Simulation summary

Compound; System; Theory; Remark; Result
amorphous InGaZnO_x (In/Ga/Zn molar ratio 2/1/3); "Zn atom (bonded to 4 O; 2.55 Å from the defect) at an O vacancy (charge +2; the missing O was bonded to 2 In and 2 Zn; nearest metals In at 2.4 Å, In at 2.4 Å, Zn at 2.6 Å, Zn at 3.4 Å and Zn at 3.5 Å)"; LAK on r²SCAN geometries; "such values missed their lab check; a learned potential made the glass"; ⁶⁷Zn NQCC (C_Q) 27.7 MHz
amorphous gallium-zinc oxide (1:2 Ga:Zn); "Zn atom (bonded to 3 O; to 4 O without the defect; 2.52 Å from the defect) at an O vacancy (charge +2; the missing O was bonded to 1 Ga and 3 Zn; nearest metals Zn at 2.1 Å, Zn at 2.3 Å, Zn at 2.5 Å, Ga at 3.1 Å and Zn at 3.3 Å)"; LAK on r²SCAN geometries; "such values missed their lab check; a learned potential made the glass; includes a lasting rearrangement of the glass"; ⁶⁷Zn NQCC (C_Q) 49.9 MHz
amorphous Ga-Zn oxide (Ga:Zn = 1:5); "Zn atom (bonded to 5 O; 3.99 Å from the defect) at an O vacancy holding one H (charge +1; as H on metal; the missing O was bonded to 1 Ga and 2 Zn; nearest metals Zn at 1.7 Å, Zn at 1.9 Å, Ga at 2.4 Å, Zn at 2.8 Å and Zn at 2.8 Å)"; LAK on r²SCAN geometries; "such values missed their lab check; a learned potential made the glass"; ⁶⁷Zn NQCC (C_Q) -23.1 MHz
amorphous In-Zn oxide (In:Zn = 1:3); "Zn atom (bonded to 4 O; 2.50 Å from the defect) at an O vacancy (charge +2; the missing O was bonded to 1 In and 2 Zn; nearest metals Zn at 2.2 Å, In at 2.2 Å, Zn at 2.2 Å, Zn at 2.5 Å and Zn at 2.8 Å)"; r²SCAN; "such values missed their lab check; a learned potential made the glass"; "⁶⁷Zn NQCC (C_Q) 17.2 MHz; quadrupolar asymmetry 0.39"
amorphous Ga-Zn oxide (Ga:Zn = 2:1); "Zn atom (bonded to 4 O; 3.98 Å from the defect) at interstitial H (charge +1; as a hydroxyl; nearest metals Ga at 2.3 Å, Ga at 2.6 Å, Ga at 2.7 Å, Ga at 3.1 Å and Ga at 3.3 Å)"; LAK on r²SCAN geometries; "such values missed their lab check; a learned potential made the glass; includes a lasting rearrangement of the glass; the sign means little, as η is near 1"; ⁶⁷Zn NQCC (C_Q) -13.8 MHz
amorphous indium-zinc oxide (1:5 In:Zn); Zn atom (bonded to 4 O at 1.92 to 2.04 Å), defect-free, melt-quenched sample 5; LAK on r²SCAN geometries; "such values missed their lab check; a learned potential made the glass"; ⁶⁷Zn NQCC (C_Q) 23.6 MHz
amorphous gallium-zinc oxide (1:1 Ga:Zn); "Zn atom (neighbours O at 1.93, 1.93 and 2.06 Å; H at 1.74 Å; nearest metal Zn at 2.76 Å; 1.74 Å from the defect) at interstitial H (charge -1; as H on metal; nearest metals Zn at 1.7 Å, Zn at 1.8 Å, Zn at 2.3 Å, Zn at 2.4 Å and Zn at 2.7 Å)"; LAK on r²SCAN geometries; "such values missed their lab check; a learned potential made the glass; usually not the lowest form at this charge; includes a lasting rearrangement of the glass"; "⁶⁷Zn NQCC (C_Q) -25.3 MHz; quadrupolar asymmetry 0.43"
amorphous indium-zinc oxide (1:2 In:Zn); Zn atom (bonded to 4 O at 1.92 to 1.97 Å), defect-free, melt-quenched sample 5; r²SCAN with semicore states; "such values missed their lab check; a learned potential made the glass"; ⁶⁷Zn NQCC (C_Q) -13.9 MHz